First-principles data

## InGaZnO₄ quenched into the amorphous state at 3 K ps⁻¹, O atom (bonded to 1 In, 1 Ga and 1 Zn; 3.83 Å from the defect) at interstitial H (charge +1; as a hydroxyl; nearest metals Zn at 2.5 Å, Zn at 2.6 Å, In at 2.7 Å, Zn at 2.9 Å and Zn at 3.0 Å)
r2SCAN results
remark: such values missed their lab check; a learned potential made the glass
quadrupole coupling C_Q of ¹⁷O: 3.65 MHz
field-gradient asymmetry η: 0.16

## aqueous conversion of [Au(C2O4)(OH)(H2O)] (square planar, singlet, ligand bound by 2 carboxyl O) to [Au(C2HO4)(OH)2(H2O)] (square planar, singlet, ligand bound by 1 carboxyl O, protonated at carboxyl O), balanced by liquid water; ligand, in any protonation state: oxalate
LC-ωPBE-D3(BJ)/SMD//B3LYP-D4 with no outer waters results
remark: not checked against measurements
standard Gibbs energy change at 25 °C: 24.3 kJ/mol